First-principles data

compound & system & theory & shortest bond from adsorbate F to surface Cu [Å] \\
\hline
ReF6 adsorbed on bare Cu(111) & coverage 1.14 per nm², intact & vdW-DF2 & 2.18 \\